Calculated properties

- surface step SiCl2N(CH3)2(ads) → SiClN(CH3)2(ads) + Cl(ads) on CsCl-structured RuSi(110) with mixed Ru/Si termination: RPBE//rev-vdW-DF2 activation barrier from the adsorbed reactant 0.59 eV
- Si impurity replacing Zr at the 180° DW on (100) in the polar o-phase (Pca2_1) of ZrO2, with the tetragonal pattern reversed and the polar layers in register, charge 0, defect at (0, 0, 0) of the non-polar parent's cell, one defect per 51 Å² of wall, wall moving with oxygen crossing the cation plane: PBEsol on r2SCAN+rVV10 geometries (remark: not checked against measurements; the defect partly reverses its neighbours; the wall slides freely from some places; a well on the path isn't counted) highest overall climb for the wall to pass the defect (easier direction) 0.666 eV, highest overall climb for the wall to pass the defect (harder direction) 0.692 eV